Computed values

We ran r²SCAN+rVV10 with HSE06 band edges on TiO₂(112) [I4₁/amd]/hexagonal GaN(112̄0) and found that its band offset VBM(film) − VBM(substrate) is -1.28 eV and its band offset CBM(film) − CBM(substrate) is -0.890 eV. Measurements on the interface of GaN with TiO2 find a valence band offset of 0.09 eV (GaN's edge is the higher, oxidised Ti film, XPS) and a conduction band offset of 0.34 eV (GaN's edge is the higher, oxidised Ti film, XPS).

When rhombohedral CdCN₂(112̄0)/cubic Ge(110) is calculated with r²SCAN+rVV10 with HSE06 band edges, the band offset VBM(film) − VBM(substrate) is -2.03 eV and the band offset CBM(film) − CBM(substrate) is 0.892 eV.

We ran r²SCAN+rVV10 with HSE06 band edges on orthorhombic CaZrO₃(100)/cubic Ge(110), coincidence cell 3 and found that its band offset VBM(film) − VBM(substrate) is -4.19 eV and its band offset CBM(film) − CBM(substrate) is 0.774 eV.

We ran r²SCAN+rVV10 with HSE06 band edges on R-3 MgTiO3(0001) on F-43m ZnTe(111)A, fit 3 and found that its band offset VBM(film) − VBM(substrate) is -3.69 eV and its band offset CBM(film) − CBM(substrate) is -0.455 eV.